Computed values

Q: What does r2SCAN+rVV10 give for the ligand transfer F* + HCOOH → HCOO* + HF, which hands HCOO to a top Zr atom (originally bonded to 5 F and 3 O) on fluorinated monoclinic ZrO2(-111), with 18.0 F per nm² (1.33 nm² cell) (remark: the starting site has a lower form; the surface is metastable, as it has a lower form)?
A: The Bader charge of the reacting Zr atom in the activated complex is 2.80 e, the Bader charge of the reacting F atom in the activated complex is -0.72 e, the Bader charge of the reacting H atom in the activated complex is 0.71 e and the Bader charge of the reacting O atom in the activated complex is -1.27 e.